AlN (P63mc) with C on 2.78% of the Al sites (1.3×10²¹ cm⁻³), periodic array of neutral dopants, at the undoped r2SCAN lattice, site symmetry m, no spin-orbit coupling / TASK on r2SCAN geometries (remark: not checked against measurements; other states lie between the host-like edges) / calculated ΔEg on doping (host-like band edges) -0.312 eV
Lu-doped β-Ga2O3 (C2/m, 4.17% of Ga sites substituted, 1.6×10²¹ cm⁻³), neutral dopant in a periodic supercell, site coordinated by 6 O, undoped r2SCAN lattice parameters, Cs site symmetry, without SOC / TASK on r2SCAN geometries (remark: the same calculation in HSE06 missed its lab check) / calculated ΔEg on doping (host-like band edges) 0.157 eV
rhombohedral InGaZnO4 (R3m) with Lu substituting for 11.1% of the Ga (1.4×10²¹ dopants per cm³), host crystal with unmixed Ga and Zn layers at its undoped r2SCAN lattice constants, regularly spaced neutral dopants, without spin-orbit effects / TASK on r2SCAN geometries (remark: the same calculation in HSE06 missed its lab check) / calculated ΔEg on doping (host-like band edges) 0.108 eV
Sn-doped InGaZnO4 (R3m, 4% of Zn sites, 4.9×10²⁰ cm⁻³), host crystal with unmixed Ga and Zn layers at its undoped r2SCAN lattice constants, regularly spaced neutral dopants, without spin-orbit effects / r²SCAN (remark: the same calculation in HSE06 missed its lab check) / calculated ΔEg on doping (host-like band edges) -0.088 eV
Zn-doped InAlP2 (P-4m2, 6.25% of In sites substituted, 6.8×10²⁰ cm⁻³), chemically ordered alloy, periodic neutral impurities, r2SCAN lattice of the undoped host, spin-orbit coupling neglected / TASK on r2SCAN geometries (remark: the same calculation in HSE06 missed its lab check; the band edge that is followed isn't the host's outermost in this method) / calculated ΔEg on doping (host-like band edges) -0.012 eV
Si-doped Zn2SnO4 (P4122), 12.5% Si_Sn, 1.5×10²¹ cm⁻³, periodically doped with neutral impurities, r2SCAN cell parameters from before doping, excluding SOC / r²SCAN (remark: the same calculation in HSE06 missed its lab check; other states lie between the host-like edges) / calculated ΔEg on doping (host-like band edges) 0.000 eV
InAlP2 (P-4m2) with Mg on 6.25% of the In sites (6.8×10²⁰ cm⁻³), ordered alloy, periodic array of neutral dopants, at the undoped r2SCAN lattice, no spin-orbit coupling / r²SCAN (remark: the same calculation in HSE06 missed its lab check) / calculated ΔEg on doping (host-like band edges) 0.019 eV